Cr2GaC in R-3m; PBEsol+DMFT; largest persistent d-electron local moment in the paramagnet 0.535 Bohr magnetons; maximum instantaneous local moment of a d shell 1.988 Bohr magnetons; quasiparticle mass renormalization 1.475
YAg8Al4 in C2/m, Cu_Ag (12-fold site), 1 in 16; SevenNet-0 (machine-learned potential); energy of substitution -0.10 eV
HfMoO4(110) slab in I4_1/amd, 3.5 Å film; r2SCAN meta-GGA; surface energy γ 1.19 J/m2
Mg4CdZn3O8 in P3m1, neutral Cu interstitial, 48-atom cell; DFT-LDA; calculated largest gap near EF 0.994 eV; calculated ε(lowest unoccupied) − ε(highest occupied) 0.000 eV